Calculated properties

When Mo4Fe4GeSi3 (Pmn21) is calculated with r²SCAN, the volume is 13.3 Å³ per atom.
We ran r2SCAN+rVV10 on NiScAlS4 (nickel scandium aluminum sulfide) (Pnma) and found that its volume is 19.1 Å³ per atom.